Calculated properties

| compound | system | functional | remark | result |
|---|---|---|---|---|
| amorphous gallium zinc oxide with an atomic Ga:Zn ratio of 2:1 | Ga atom (bonded to 4 O at 1.82 to 1.87 Å), defect-free, quenched sample 7 | r2SCAN | such values missed their lab check; a learned potential made the glass | ⁷¹Ga C_Q -14.5 MHz; electric field gradient asymmetry parameter 0.68 |
| amorphous gallium zinc oxide with an atomic Ga:Zn ratio of 5:1 | Ga atom (bonded to 5 O; to 6 O without the defect; 3.85 Å from the defect) at interstitial H (charge -1; as a hydroxyl; nearest metals Zn at 2.2 Å, Ga at 2.6 Å, Ga at 2.7 Å, Ga at 2.8 Å and Ga at 2.9 Å) | HSE06 on r²SCAN geometries | such values missed their lab check; a learned potential made the glass; metals trap two of the electrons; includes a lasting rearrangement of the glass | ⁷¹Ga C_Q 25.0 MHz |
| amorphous form of Ga2O3 | Ga atom (bonded to 4 O; 3.16 Å from the defect) at an O vacancy holding one H (charge +1; as H on metal; the missing O was bonded to 3 Ga; nearest metals Ga at 1.9 Å, Ga at 1.9 Å, Ga at 2.2 Å, Ga at 3.2 Å and Ga at 3.4 Å) | LAK on r²SCAN geometries | such values missed their lab check; a learned potential made the glass | ⁷¹Ga C_Q 26.2 MHz |
| amorphous indium gallium oxide with an atomic In:Ga ratio of 1:5 | Ga atom (bonded to 5 O; 3.23 Å from the defect) at an O vacancy holding one H (charge -1; as H on metal; the missing O was bonded to 1 In and 2 Ga; nearest metals Ga at 1.3 Å, Ga at 1.8 Å, In at 2.4 Å, Ga at 3.1 Å and Ga at 3.6 Å) | HSE06 on r²SCAN geometries | such values missed their lab check; a learned potential made the glass; the structure isn't a minimum in HSE06; it may ionize in a larger cell; metals trap two of the electrons, and in HSE06 such forms are almost never as stable as charge +1 | ⁷¹Ga C_Q -12.9 MHz |
| amorphous indium gallium oxide with an atomic In:Ga ratio of 1:2 | Ga atom (bonded to 4 O; to 5 O without the defect; 3.40 Å from the defect) at interstitial H (charge -1; as a hydroxyl; nearest metals Ga at 2.4 Å, Ga at 2.6 Å, In at 2.7 Å, Ga at 2.9 Å and In at 2.9 Å) | r2SCAN | such values missed their lab check; a learned potential made the glass; metals trap two of the electrons, and in HSE06 such forms are almost never as stable as charge +1; includes a lasting rearrangement of the glass | ⁷¹Ga C_Q 19.9 MHz; electric field gradient asymmetry parameter 0.60 |
| a-In–Ga–Zn–O with cation ratio In:Ga:Zn = 1:4:1 | Ga atom (bonded to 6 O; to 5 O without the defect; 2.51 Å from the defect) at interstitial H (charge -1; as a hydroxyl; nearest metals Zn at 2.4 Å, Ga at 2.4 Å, Ga at 2.4 Å, Ga at 2.5 Å and Ga at 2.7 Å) | LAK on r²SCAN geometries | such values missed their lab check; a learned potential made the glass; metals trap two of the electrons, and in HSE06 such forms are almost never as stable as charge +1; includes a lasting rearrangement of the glass | ⁷¹Ga C_Q -17.8 MHz |
| amorphous Ga-Zn oxide (Ga:Zn = 1:1) | Ga atom (bonded to 5 O; 3.49 Å from the defect) at an O vacancy holding two H (charge +2; as one H on metal and a hydroxyl; the missing O was bonded to 2 Ga and 1 Zn; nearest metals Ga at 1.5 Å, Zn at 2.4 Å, Ga at 2.5 Å, Zn at 3.1 Å and Zn at 3.3 Å) | r2SCAN | such values missed their lab check; a learned potential made the glass | ⁷¹Ga C_Q 7.9 MHz; electric field gradient asymmetry parameter 0.75 |
| a-In–Ga–Zn–O with cation ratio In:Ga:Zn = 2:3:1 | Ga atom (bonded to 4 O; 3.84 Å from the defect) at an O vacancy with one H 3.4 Å away (charge -1; as H on metal; the missing O was bonded to 2 In, 1 Ga and 1 Zn; the metals nearest to the vacant site are In at 1.5 Å, In at 1.8 Å, In at 2.6 Å, In at 2.8 Å and Ga at 3.4 Å) | LAK on r²SCAN geometries | such values missed their lab check; a learned potential made the glass; metals trap two of the electrons, and in HSE06 such forms are almost never as stable as charge +1 | ⁷¹Ga C_Q 19.4 MHz |
| a-In–Ga–Zn–O with cation ratio In:Ga:Zn = 3:2:1 | Ga atom (bonded to 4 O; 3.80 Å from the defect) at an O vacancy holding two H (charge +2; as one H on metal and a hydroxyl; the missing O was bonded to 1 In, 1 Ga and 1 Zn; nearest metals Zn at 1.9 Å, Ga at 1.9 Å, In at 2.3 Å, Ga at 3.3 Å and In at 3.7 Å) | LAK on r²SCAN geometries | such values missed their lab check; a learned potential made the glass | ⁷¹Ga C_Q -18.8 MHz |
| a-In–Ga–Zn–O with cation ratio In:Ga:Zn = 1:2:1 | Ga atom (bonded to 4 O and 1 H; to 5 O without the defect; 1.98 Å from the defect) at an O vacancy with one H 2.4 Å away (charge -1; as H on metal; the missing O was bonded to 3 Ga; the metals nearest to the vacant site are Ga at 1.4 Å, Zn at 2.0 Å, Ga at 2.3 Å, Zn at 3.0 Å and Ga at 3.2 Å) | HSE06 on r²SCAN geometries | such values missed their lab check; a learned potential made the glass; metals trap two of the electrons, and in HSE06 such forms are almost never as stable as charge +1 | ⁷¹Ga C_Q -21.4 MHz |
| a-In–Ga–Zn–O with cation ratio In:Ga:Zn = 2:1:1 | Ga atom (bonded to 5 O; 3.84 Å from the defect) at an O vacancy with one H 2.6 Å away (charge -1; as H on metal; the missing O was bonded to 1 In, 1 Ga and 2 Zn; the metals nearest to the vacant site are Ga at 1.6 Å, In at 1.7 Å, Zn at 2.2 Å, Zn at 2.3 Å and Zn at 3.6 Å) | HSE06 on r²SCAN geometries | such values missed their lab check; a learned potential made the glass; metals trap two of the electrons, and in HSE06 such forms are almost never as stable as charge +1; the sign means little, as η is near 1 | ⁷¹Ga C_Q 12.5 MHz |